Simulation summary

Rb4CuHg3F12 in I4/mmm, no. 139 | r²SCAN | conduction-band effective mass parallel to the ab plane 0.57 m_0 | conduction-band effective mass along c 0.67 m_0
Mo3SeBr7 in P3m1, no. 156 | r2SCAN+U+rVV10 | conduction-band effective mass parallel to the ab plane 0.87 m_0 | conduction-band effective mass along c 6.0 m_0
Cd(HF2)2 in Fddd, no. 70 | r²SCAN | electron m* (∥ b) 0.49 m_0 | electron effective mass along a 0.50 m_0 | conduction-band effective mass along c 0.55 m_0
La5Mo2O12 in P1, no. 1 | r2SCAN+U | electron effective mass at 4° from the b axis 4.4 m_0 | me* at 22° from the ab-plane normal 47 m_0
NaBaZr2F11 in I4_1/a, no. 88 | r²SCAN | conduction-band effective mass parallel to the ab plane 35 m_0
orthorhombic caesium perchlorate | r²SCAN | conduction-band effective mass along c 0.54 m_0 | electron m* (∥ b) 0.57 m_0 | electron effective mass along a 0.57 m_0
Bi2SnS4 in C2/m, no. 12 | r2SCAN+rVV10 | electron m* (∥ b) 0.18 m_0 | conduction-band effective mass at 5° from the c axis 0.23 m_0 | me* at 5° from the (100) plane normal 2.3 m_0
AgReO4 (silver(I) perrhenate) in I4_1/a, no. 88 | r²SCAN | conduction-band effective mass parallel to the ab plane 1.1 m_0 | conduction-band effective mass along c 2.0 m_0